At the LDA level, hexagonal CuSc6SeTe in No. 189 (remark: doubtful: it includes the strain energy of another functional's geometry) shows a total-energy difference E − E(ordered P-6) of 1.542 meV atom⁻¹.